Simulation summary

Crystal; Space group; Case; Functional; Remark; m_e* [m_0]
monoclinic ordered Ge0.25Si0.75O2; C2/m; -; PBE; -; 0.42
rhombohedral Ba2BiO6Ta; -; -2% equibiaxial strain in (0001); PBE; -; 0.50
chalcopyrite lithium gallium telluride; -; -; PBE+D3; -; 0.23
orthorhombic Mg3SSe2; Cmc21; +0.5% equibiaxial strain in (010); PBE+D3(BJ); -; 0.20
vacancy-ordered double perovskite cesium hexachlorostannate; Fm-3m; -; PBE; -; 0.68
orthorhombic ordered Sn2.25Si0.75O4; C222; +3% equibiaxial strain in (001); PBEsol; doubtful; 0.52
KAgCl2; P-3m1; -; PBE+D4; -; 0.39
Ta2O5; Pmmn; +2.25% uniaxial strain along [010], other dimensions held; PBEsol; -; 0.42
O3-NaCoO2; R-3m; +1% uniaxial strain along [1-100]; PBEsol; doubtful; 1.08
trigonal indium gallium aluminum phosphide In3GaAl2P6; P3m1; -; r2SCAN; -; 0.17
paraelectric lithium niobate; R-3c; uniaxial [1-100] strain of +3%; SCAN; doubtful; 0.63
BeZnS2; R3m; +1% biaxial strain in the (0001) plane; PBEsol; -; 0.41